DFT results

Mn4NbZr (F-43m, No. 216) / r2SCAN / unit cell dimension a 7.001 Å